| crystal | space group | case | functional | remark | energy of formation [eV per atom] |
|---|---|---|---|---|---|
| MgPb$_{3}$S$_{2}$SeTe | I4mm | - | DFT (PBEsol) | - | -0.61 |
| HMgOF | Pmn2$_{1}$ | - | DFT (PBEsol) | - | -2.49 |
| Ag$_{2}$HgSnS$_{2}$Se$_{2}$ | P1 | P1 chemical order, 50% hetero-pairs | r2SCAN meta-GGA | - | -0.25 |
| ordered Sc$_{0.4}$In$_{0.2}$Ga$_{0.4}$N | R3m | - | r2SCAN meta-GGA | - | -0.91 |
| La$_{2}$NiAl$_{4}$Ge$_{2}$ | I4/mmm | - | PET-OMat-S (machine-learned potential) | - | -0.62 |
| Cd2HgS2Se | Imm2 | - | DFT-LDA | doubtful: it includes the strain energy of another functional's geometry | -0.49 |
| gallium orthovanadate | Cmmm | - | HSE06 hybrid DFT | - | -2.06 |
| WMo$_{2}$S$_{3}$Se$_{3}$ | Cm | - | r²SCAN+rVV10 | doubtful: it includes the strain energy of another functional's geometry | -0.87 |